Calculated properties

According to ωB97M-V//ωB97X-D3(BJ), the gas-phase dissociative ionization e⁻ + BFBr → BBr⁺ + F + 2 e⁻ (remark: not checked against measurements) has a thermochemical threshold energy at 0 K of 15.11 eV.
According to PBE0-D3(BJ)//ωB97X-D3(BJ), dissociative electron attachment to gas-phase SnH3F yielding SnH3⁻ + F (remark: not checked against measurements) has a thermochemical threshold energy at 0 K of 3.04 eV.
According to PBE0-D3(BJ)//ωB97X-D3(BJ), the dissociation of an isolated GaBr3(CO) molecule into GaBr2(CO) and Br⁻ upon capture of a free electron (remark: not checked against measurements) has a thermochemical threshold energy at 0 K of 0.31 eV.
According to r2SCAN-D4//ωB97X-D3(BJ), the gas-phase dissociative ionization e⁻ + InH2(OiPr) → InH2 + OiPr⁺ (rearranged) + 2 e⁻ (remark: not checked against measurements) has a thermochemical threshold energy at 0 K of 8.89 eV.